* F-terminated amorphous Al$_{2}$O$_{3}$ (7.2 F nm⁻²), Cl atom (bonded to B) of intact adsorbed BCl3, adsorbed at an areal density of 0.90/nm²: r2SCAN ΔSCF on r2SCAN+rVV10 geometries (remark: not checked against measurements; one small patch, and a learned potential made the glass; the surface is metastable, as it has a lower form; partly dissociated, with a bond stretched by over 18%; at best metastable, as a reacted form is lower; a bond of the surface opens) core-level Cl 2p3/2 binding-energy shift (relative to Cl bonded to B in gaseous BCl3) -1.28 eV, initial-state part of the Cl 2p3/2 shift (relative to Cl bonded to B in gaseous BCl3) -0.54 eV, final-state (screening) part of the Cl 2p3/2 shift (relative to Cl bonded to B in gaseous BCl3) -0.74 eV